When Hf4AuC2S in P-6m2 is calculated with optB88-vdW, the D(E) averaged from about 0.2 eV below to about 0.2 eV above EF is 0.531 states/eV per atom.